Simulation summary

We ran DFT (PBEsol) on TiN (titanium nitride) (Fm$\bar{3}$m, no. 225) (on the lattice of ZrN) and found that its stiffness matrix element C44 is 125.5 GPa, its ν (Hill average) is 0.134, its v$_{L}$ (polycrystal) is 6.679 km s⁻¹, its polycrystalline transverse sound velocity is 4.343 km s⁻¹ and its Debye temperature Θ$_{D}$ from the average sound velocity is 619.7 K. Experimentally, unstrained TiN (cubic, Fm-3m) has a Poisson's ratio of 0.19. Experimentally, unstrained TiN (rock-salt (B1), Fm-3m) has a Debye temperature of 636 K.

We ran PET-OMAD-S (machine-learned potential) on Hg$_{2}$SSe (Cm, no. 8) and found that its isotropic shear modulus μ (Hill approximation) is 13.41 GPa and its Young's modulus (Voigt–Reuss–Hill average) is 37.09 GPa.

We ran DFT (PBEsol) on fcc indium and found that its theoretical density is 7.438 g/cm3, its ⟨d$_{NN}$⟩ is 3.310 angstrom, its cell length a is 4.681 angstrom and its average distance from the In site to its 12 nearest neighbors is 3.310 angstrom. When In (distorted ccp, I4/mmm) is measured, the density is 7.31 g/cm³.

We ran PBE+U on Ni$_{2}$O$_{7}$Si$_{2}$ (C2/m, no. 12) and found that its net magnetization is 0.18 μ_B/atom.

We ran r2SCAN+rVV10 on CsLiCrO$_{4}$ (cesium lithium chromate) (F$\bar{4}$3m, no. 216) and found that its volume per atom is 18.8 Å3/atom.

We ran DFT (PBE) on C$_{3}$Si$_{2}$Sn (P3m1, no. 156) and found that its bulk modulus K is 174 GPa.

We ran PET-OMat-S (machine-learned potential) on AuCuNiSn (F-43m) and found that its ΔH$_{f}$ is 0.06 eV atom⁻¹.

We ran DFT (LDA) on CdO$_{4}$SnZn$_{2}$ (C2/m, no. 12) and found that its electron effective mass is 0.42 m0.

When AlBGaN$_{3}$ (P3m1, no. 156) is calculated with HSE06@PBE, the calculated electronic band gap is 4.32 eV.

We ran DFT (PBEsol) on Lu3La3Ga2O10 (Fmm2) and found that its theoretical density is 8.271 g/cm3, its ⟨d$_{NN}$⟩ is 2.130 angstrom, its cell length a is 8.925 angstrom, its b is 11.24 angstrom, its length of lattice vector c is 9.930 angstrom and its average distance from the Lu site to its 8 nearest neighbors is 2.384 angstrom.

When Hf2ZrGeO8 (P2/m) (-1.5% biaxial strain in the (001) plane) is calculated with MACE-MPA-0 (machine-learned potential), the total energy per atom referenced to zero strain is 4.584 meV atom⁻¹ and the avg. in-plane stress (+ = tension) is -4.034 GPa.

We ran DFT (PBE) on C$_{7}$GeSi$_{6}$ (R3m, no. 160) (on the lattice of SnSi6C7) and found that its ⟨d$_{NN}$⟩ is 1.935 angstrom and its average distance from the Ge site to its 4 nearest neighbors is 1.987 angstrom.